{"formula": "the reaction MoCp2Cl2* → Mo(cyclo[CCHCHCHCH])CpCl2* + H* on Mo(110) precovered with 1.7 (Cp) per nm²", "case": "1.75 nm² cell", "xc": "rev-vdW-DF2", "remark": "this method missed its lab check on clean surfaces' barriers; an adsorbed state may be short-lived; the barrier may be too low, as DFT didn't follow the whole path", "activation energy (Ea) relative to the adsorbed reactant state [eV]": 0.28}
{"formula": "surface reaction OH(ads) → H(ads) + O(ads) on Rh(100)", "xc": "RPBE//rev-vdW-DF2", "activation energy (Ea) relative to the adsorbed reactant state [eV]": 0.95}
{"formula": "formation of cyclo[C(CH3)CCCHCH(O)]* and H* from cyclo[C(CH3)CH(O)CHCCH]* on the Ir(100) facet", "xc": "rev-vdW-DF2", "remark": "this method missed its lab check", "activation energy (Ea) relative to the adsorbed reactant state [eV]": 0.48}
{"formula": "AlH3(N(CH3)3)* decomposition to AlH3* and N(CH3)3* over Pt(111)", "xc": "r2SCAN+rVV10//rev-vdW-DF2", "remark": "the same calculation in rev-vdW-DF2 missed its lab check; the path may rise further; it probably has a faster way to split; only an estimate, as no saddle converged; further bonds break past the saddle", "activation energy (Ea) relative to the adsorbed reactant state [eV]": 0.26, "ETS − E(gas-phase reactant) [eV]": -0.36}
{"formula": "the reaction H2* → 2 H* on Ru(0001) precovered with 1.9 hfac per nm²", "case": "1.59 nm² cell, hfac: hexafluoroacetylacetonate", "xc": "r2SCAN+rVV10//rev-vdW-DF2", "remark": "the same calculation in rev-vdW-DF2 missed its lab check on clean surfaces' barriers", "activation energy (Ea) relative to the adsorbed reactant state [eV]": 0.08, "Ea of the reverse step, with the products adsorbed apart as the reference [eV]": 0.92, "ETS − E(gas-phase reactant) [eV]": -0.66}
{"formula": "elementary step CH3N(CH3)CH2CH2NCH3* + * → CH3N(CH3)CH2CH2NCH2* + H* on NiAl(100) with Al termination", "xc": "optB88-vdW//rev-vdW-DF2", "remark": "the same calculation in rev-vdW-DF2 missed its lab check; the barrier may be too low, as DFT didn't follow the whole path", "activation energy (Ea) relative to the adsorbed reactant state [eV]": 0.92}
{"formula": "decomposition of Co(CO)4* to Co(CO)3* + CO* on C2H5-covered Al/Co-terminated CoAl(110) at 3.3 C2H5/nm²", "case": "supercell area of 0.91 nm²", "xc": "rev-vdW-DF2", "remark": "this method missed its lab check on clean surfaces' barriers; it may split as it lands; the barrier may be too high, as the path starts above the reactants' lowest state", "activation energy (Ea) relative to the adsorbed reactant state [eV]": 0.90}
{"formula": "reaction SiH2I2* → SiH2I* + I* on Si-terminated PtSi(011) (axes b < a < c) precovered with 4.4 PF3 per nm²", "case": "supercell area of 1.58 nm²", "xc": "rev-vdW-DF2", "remark": "this method missed its lab check on clean surfaces' barriers; the layer has a lower arrangement that the search missed; the surface itself rearranges; the layer rearranges into a higher form than its reference, and a lower one may exist; the search may have missed a lower arrangement of the layer", "activation energy (Ea) relative to the adsorbed reactant state [eV]": 0.63}
{"formula": "the reaction MoCl5* → MoCl4* + Cl* on Si-terminated tetragonal MoSi2(112) precovered with 6.5 CH3 per nm²", "case": "1.24 nm² cell", "xc": "RPBE//rev-vdW-DF2", "remark": "the surface itself rearranges; includes a transfer of charge that depends on the cell, and is probably overstated; it may split as it lands; the layer has a lower arrangement that the search missed; may include a further rebuilding of the surface", "activation energy (Ea) relative to the adsorbed reactant state [eV]": 0.73}
{"formula": "adsorbed SiCl4 → adsorbed SiCl3 + adsorbed Cl on Co/Si-terminated CoSi(100) bearing 3.2 Me-amd ligands per nm²", "case": "1.56 nm² cell, Me-amd: N,N'-dimethylacetamidinate", "xc": "rev-vdW-DF2", "remark": "this method missed its lab check on clean surfaces' barriers; the layer has a lower arrangement that the search missed; the barrier may be too low, as DFT didn't follow the whole path; a lower path may have been missed", "activation energy (Ea) relative to the adsorbed reactant state [eV]": 0.40}
{"formula": "SiH2I2(ads) → SiHI2(ads) + H(ads) on Si-terminated IrSi(011), axes b < a < c, at an Cl precoverage of 8.9 nm⁻²", "case": "supercell area of 1.57 nm²", "xc": "optB88-vdW//rev-vdW-DF2", "remark": "the same calculation in rev-vdW-DF2 missed its lab check on clean surfaces' barriers; it may split as it lands; only an estimate, as no saddle converged", "activation energy (Ea) relative to the adsorbed reactant state [eV]": 1.09}
{"formula": "surface reaction SiF3(a) → SiF2(a) + F(a) on the Si termination of HfSi(210) (unit cell axes b < c < a)", "xc": "optB88-vdW//rev-vdW-DF2", "remark": "the same calculation in rev-vdW-DF2 missed its lab check", "activation energy (Ea) relative to the adsorbed reactant state [eV]": 0.26}